At the PBEsol level, ordered Ge0.375Si0.625C in P3m1 shows an electron effective mass of 0.39 m₀.

At the EAM (force field) level, AlPt2Ti in Fm-3m shows a lowest optical-branch frequency at the BZ center (negative for an imaginary mode) of 93.01 cm-1.

At the r²SCAN+rVV10 level, Bi2GeSnTe5 in R3m shows a unit cell dimension a of 4.324 Å, a lattice constant c of 54.96 Å, a calculated density of 6.982 g/cm^3, a mean nearest-neighbour distance of 3.004 Å, a shortest Sn–neighbor distance in the first coordination shell of 2.964 Å and a first-shell Sn bond distance (max.) of 2.964 Å.

At the r2SCAN level, YZn2Zr in Amm2 shows an average volume per atom of 20.8 Å3/atom.